With TASK on r2SCAN geometries, we obtain for SnO2 (tetragonal, P42/mnm) with 2.08% Si occupancy of the Sn site (5.7×10²⁰ cm⁻³) (periodic array of neutral dopants, at the undoped r2SCAN lattice, no spin-orbit coupling) (remark: the same calculation in HSE06 missed its lab check) a calculated E_g(doped) − E_g(undoped), taken between host-like band edges of -0.131 eV.

Calculations on CH3CCC(CH3)O* → CH3C(O)CCCH2* + H* on Ru/Si-terminated RuSi(110) with the CsCl structure with rev-vdW-DF2 (remark: this method missed its lab check) yield an activation energy from the adsorbed reactant of 0.73 eV and a transition-state energy referenced to the vapour-phase reactant of -1.86 eV.

Calculations on a-InGaZnO (In:Ga:Zn = 4:2:3) with one O atom replaced by Cl (at an O site originally bonded to Ga at 1.82 Å, Zn at 1.97 Å, Zn at 2.02 Å, In at 2.26 Å) with HISS (remark: a learned potential made the glass; not checked against measurements; one site in one model; includes a lasting rearrangement of the glass) yield a trap depth E_c − E_t (-/+) of -0.58 eV.

With ωB97M-V//ωB97X-D3(BJ), we obtain for the gas-phase dissociation CH3CF2 → CH2=CF2 + H (parent molecule: 1,1-difluoroethyl radical) (remark: not checked against measurements) a dissociation energy at 0 K of 1.65 eV.

With RPBE//rev-vdW-DF2, we obtain for H2 adsorbed on CO-precovered Rh(111) with 9.9 CO per nm² (1.01 nm² cell) (remark: the same calculation in rev-vdW-DF2 missed its lab check on clean surfaces; it may split as it lands) an adsorption energy penalty vs. the clean surface (positive = weaker binding) of 0.54 eV.

With RPBE on rescaled rev-vdW-DF2 geometries, we obtain for substitutional Ga at the Si site 0.3 Å below the Ni/Si-terminated NiSi(111) surface (axes b < a < c) (remark: the same calculation in rev-vdW-DF2 missed its lab check on pure metals) a substitutional incorporation energy (Ga source: gaseous GaH3 minus 3/2 H2, Si sink: crystalline Si) of -1.34 eV and an E_seg (vs. equivalent site 4.9 Å deep, negative when this site is preferred) of -0.44 eV.

Calculations on tetragonal (P42/nmc) Hf0.5Zr0.5O2 with La on 12.5% of the cation sites, Ge on 6.25% of the cation sites and compensating vacancies on 3.12% of the O sites (stress-free, one quasi-random Hf13Zr13La4Ge2O62 cell) with hybrid DFT (HSE06) (remark: the same calculation in r2SCAN+rVV10 missed its lab check; the tetragonal cell is distorted, and is tetragonal only on average; linear only in small fields) yield a mean static k value at fixed strain of 24.9, a minimum principal static dielectric constant (clamped, constant strain) of 21.3, an intermediate principal static dielectric constant (strain-clamped) of 24.7 and a highest principal component of the static clamped-strain permittivity of 28.6.

With harmonic transition-state theory on RPBE//rev-vdW-DF2, we obtain for the reaction SiBrCl* → SiBr* + Cl* on Si/Ti-terminated C54-TiSi2(131) (axes a < b < c) (remark: a lower minimum than the products' lies just after the saddle) a log10 of the backward rate constant in site⁻¹ s⁻¹ at 300 °C and unit coverages of 13.1.

With DFT (r2SCAN), we obtain for Cl-decorated Σ3 (111)[1-10] STGB of BCC Mo (1.45 solute atoms per nm²) (remark: this method missed its lab check) a minimum segregation energy over all sites, relative to the most stable bulk Mo site (negative if bound) of -1.93 eV.

Calculations on the gas-phase reaction TiBr4 + H2O2 → Ti(OOH)Br3 + HBr with transition-state theory with Eckart tunneling on ωB97M-V//ωB97X-D3(BJ) (remark: this method missed its lab check on rates) yield a common logarithm of the limiting high-pressure reaction probability per collision at 100 °C of -8.0, a common logarithm of the limiting high-pressure reaction probability per collision at 200 °C of -7.4, a common logarithm of the limiting high-pressure reaction probability per collision at 300 °C of -7.0 and a common logarithm of the limiting high-pressure reaction probability per collision at 400 °C of -6.6.

With optB88-vdW//rev-vdW-DF2, we obtain for CH3C(C)CH3 adsorbed on W(110) (remark: the same calculation in rev-vdW-DF2 missed its lab check) a reaction energy of formation from gaseous CH4 and gaseous H2 of 2.08 eV.

Calculations on hafnium cobalt phosphide (HfCoP) in Pnma (r2SCAN structure, axes b < a < c) with PBEsol + Boltzmann transport with a constant mean free path (remark: not checked against measurements) yield a transverse Lorentz-force magnetoresistance Δρ/ρ (mean over three axes, B × MFP = 100 T nm) of 3.9 %, a transverse Lorentz-force magnetoresistance Δρ/ρ (mean over three axes, B × MFP = 1000 T nm) of 150 %, a relative resistivity change from orbital motion in a longitudinal magnetic field, averaged over three axes at Bℓ = 100 T nm of 0.86 % and a relative resistivity change from orbital motion in a longitudinal magnetic field, averaged over three axes at Bℓ = 1000 T nm of 15 %.